Ba2Pd4InSn3 (space group C222)
functional: v2-sregTM
mean density of states in a window of roughly ±0.4 eV centred on EF: 0.591 states/eV per atom

MnHfAs2 (space group P-3m1), substitutional Si impurity at the As site (SiAs) (next to 3 Hf and 3 Mn), 1 out of 16
functional: DFT-PBEsol
mean density of states in a window of roughly ±0.4 eV centred on EF: 0.535 states/eV per atom
degree of spin polarisation around EF: -7.57 %
max. atomic spin moment ms: 3.108 Bohr magnetons

ZrNb2Al (space group P4/mmm), neutral Zr vacancy, 32-atom cell
functional: DFT-PBEsol
mean density of states in a window of roughly ±0.4 eV centred on EF: 0.955 states/eV per atom

TaNb2N3 (space group Imm2)
functional: DFT (LDA)
mean density of states in a window of roughly ±0.4 eV centred on EF: 0.145 states/eV per atom

V4MoCr3 (space group Pmmm), substitutional Fe impurity at the Cr site (Fe_Cr) (14-fold site), 1 out of 12
functional: hybrid DFT (HSE06)
mean density of states in a window of roughly ±0.4 eV centred on EF: 0.619 states/eV per atom

YScCu (space group P4/nmm)
functional: HSE12s
mean density of states in a window of roughly ±0.4 eV centred on EF: 0.918 states/eV per atom

SnPtS3Te (space group Cm), neutral S vacancy (site 3 of 6), 24-atom cell
functional: HSEsol
mean density of states in a window of roughly ±0.4 eV centred on EF: 0.077 states/eV per atom

TiS (space group P-6m2), substitutional Sn impurity at the Ti site (SnTi), 1 out of 18
functional: HSE12s
mean density of states in a window of roughly ±0.4 eV centred on EF: 0.186 states/eV per atom